Calculated properties

NaCaCrH₆ [No. 216], nickel-on-chromium substitution, 1 out of 4 by r²SCAN-L (remark: doubtful: the moment doesn't fit the electron count, so bands are partly filled on this k-mesh) => calculated widest gap near the Fermi level 2.077 eV, calculated gap between filled and empty levels 0.000 eV
AlB2-type YB₂ by rev-vdW-DF2 => density of states within about 0.4 eV of the Fermi level 0.338 states/eV per atom
LaAgSb [P63/mmc], Si substituting for Sb, 1 in 12 by r²SCAN => lattice constant a 4.691 Å, lattice constant c 17.04 Å, mean distance from the doped site to its 3 nearest neighbours 2.603 Å, change in volume per atom -1.111 %
Y₄Ru₄Ga [No. 12] by MACE-MPA-0 (machine-learned potential) => formation energy -0.38 eV/atom
Ca₃Ga₂Ge₂ [No. 71], neutral interstitial gallium, 35-atom host supercell, chemical potentials taken from the elemental phases by r²SCAN => formation energy 1.78 eV
Hf4Nb2Al3C3 [C2/c], neutral C interstitial, 24-atom cell, from the pure elements by OFR2 (remark: doubtful: it includes the strain energy of another functional's geometry) => formation energy 0.96 eV
PbCd3S4 [Cm], (010) surface, 10.5 Å film by LDA => electron affinity 4.09 eV
NaCl-type SnTe, tantalum-on-tin substitution, 1 out of 16 by mBEEF => net spin moment of the cell 3.001 μB, largest spin moment on one atom 1.709 μB
BiNbO₄ [No. 88], neutral niobium on the bismuth site, 24-atom supercell by r²SCAN => mean outward shift of the defect site's first shell of neighbours -0.125 Å, largest shift of a host atom 0.155 Å
MnFe₄Ni [No. 38], (010) facet, 5.7 Å thick film by HSE06 => calculated band gap 0.00 eV
Ca₃Ru₄Ga₄ [No. 217], neutral vacant calcium site, 33-atom host supercell, chemical potentials taken from the elemental phases by r²SCAN => formation energy 3.30 eV
Y₆GeTe₃Se₂ [No. 12], (010) facet, 18.6 Å thick film by WC => density of states within about 0.2 eV of the Fermi level 0.503 states/eV per atom